Calculated properties

DFT (PBEsol) run on Si2GeSn (P3m1), Sb substituting for Sn, 1 in 9 finished: N(E) within ~0.4 eV of EF = 0.146 states/eV per atom
rVV10 run on CrPAs (C2/m), neutral P-on-As antisite defect, 36-atom host supercell finished: N(E) within ~0.4 eV of EF = 0.370 states/eV per atom
SCAN run on RuRhAl2 (Pm), neutral Ru vacancy defect (site 1 of 3), 24-atom host supercell (remark: doubtful) finished: N(E) within ~0.4 eV of EF = 0.278 states/eV per atom
optB88-vdW run on Hf2Ti3CN4 (R-3m), neutral Hf-on-Ti antisite defect (site 1 of 2), 40-atom host supercell finished: N(E) within ~0.4 eV of EF = 0.356 states/eV per atom
DFT (PBE) run on NbPS (Immm) (remark: doubtful: the average over energy may be far from the value at the Fermi level itself, and can even change the other way) finished: N(E) within ~0.4 eV of EF = 0.526 states/eV per atom
r2SCAN meta-GGA run on Co3S4 (I4_1/amd), Mg-for-Co substitution (6-fold site), substituted fraction x = 1/12 (remark: doubtful) finished: N(E) within ~0.4 eV of EF = 0.661 states/eV per atom
DFT (PBE) run on RuPdSi4 (R-3m), neutral Si vacancy defect (10-fold site), 24-atom host supercell finished: N(E) within ~0.4 eV of EF = 0.443 states/eV per atom
DFT-LDA run on HfZrNb2N4 (Pmm2) finished: N(E) within ~0.4 eV of EF = 0.363 states/eV per atom
PBE+D3(BJ) run on Mo3ReS5Se3 (Pm) finished: N(E) within ~0.4 eV of EF = 0.253 states/eV per atom
DFT (PBEsol) run on rock-salt AlAs (Fm-3m) finished: N(E) within ~0.4 eV of EF = 0.364 states/eV per atom
DFT (PBE) run on TiMoTe4 (P-6m2), neutral Mo vacancy defect, 24-atom host supercell finished: N(E) within ~0.4 eV of EF = 0.709 states/eV per atom
DFT-LDA run on Ta2Mo2SSe7 (P3m1), As-for-Se substitution (site 4 of 7), x_As = 4.76% (remark: doubtful) finished: N(E) within ~0.4 eV of EF = 0.458 states/eV per atom
DFT (PBE) run on In4Al2As3N3 (Cm) finished: N(E) within ~0.4 eV of EF = 0.057 states/eV per atom, excess enthalpy over a mechanical mixture of Cmc21 In2AlN3 and Cmc21 In2AlAs3 = 115.3 meV/atom
DFT-LDA run on NbWAl6 (Cmmm), neutral Al-on-Nb antisite defect, 32-atom host supercell finished: N(E) within ~0.4 eV of EF = 0.366 states/eV per atom
DFT (PBEsol) run on Si2CGe (R3m), B-for-C substitution, substituted fraction x = 1/7 finished: N(E) within ~0.4 eV of EF = 0.206 states/eV per atom
r2SCAN meta-GGA run on ThSc3As4 (Pm-3m), Ta substituting for Th, 1 in 4 finished: N(E) within ~0.4 eV of EF = 0.270 states/eV per atom